Within PBE+U, Rb₂Mn₈O₁₇ [C2/m] is found to have a lattice constant a of 15.88 angstrom, a b of 3.892 angstrom, a c-axis lattice parameter of 11.67 angstrom and a cell angle beta (conventional cell) of 97.50 deg.
PbGe [F4̄3m] was studied in DFT-PBEsol, where its average volume per atom equals 32 Å³/atom.
Within PET-OMat-S (machine-learned potential), TlBiS₂ [R3̄m] (biaxially strained by -0.75% in the (0001) plane) (remark: without LO-TO splitting) is found to have an ω_max(Γ) of 238 1/cm.
Within EAM (force field), W₃Ti₂ [C2/m] is found to have a minimum optical phonon frequency ω_min at the Γ point (imaginary modes negative) of 97.05 1/cm.
Cd₄SSe₂Te [P3m1] was studied in PBE0, where its computed energy gap equals 1.5 eV.
Within PET-OMat-S (machine-learned potential), TiTaCo₃Al₃ [P4̄m2] (remark: without LO-TO splitting) is found to have an ω_max(Γ) of 390 1/cm.
Within r2SCAN+rVV10, CdI2-type NiTe₂ (biaxially strained by -0.75% in the (101̄0) plane) is found to have a density of states within about 0.2 eV of the Fermi energy of 0.495 states/eV per atom and an average Fermi velocity of 6.287 10⁵ m/s.
Within SCAN, TiAl3-type VPt₃ (uniaxial strain ε = -3% along [110]) is found to have a density of states within about 0.2 eV of the Fermi energy of 0.744 states/eV per atom, an average Fermi velocity of 4.170 10⁵ m/s, an electron spin polarization in an energy window around EF of 28.67 % and a largest local magnetic moment (spin contribution) of 1.147 Bohr magnetons. In experiments on unstrained VPt3 (phase not stated), the ordered moment is 1 μB (for V, 1.7 K, atomically ordered).
Within DFT-r2SCAN, ordered Hf₀.₅Zr₀.₅B [P4/mmm] is found to have an average volume per atom of 14 Å³/atom.
YScBN₃ [Imm2] was studied in DFT-PBEsol, where its formation energy equals -0.9 eV per atom.
Within DFT-PBE, ordered Si₀.₅Ge₀.₅ [Ama2] (uniaxial strain ε = -2% along [010]) is found to have an average volume per atom of 22 Å³/atom.
ordered ZnS₀.₈Te₀.₂ [I4̄m2] was studied in DFT-PBEsol, where its harmonic mean of the directional hole effective masses equals 0.452 m₀.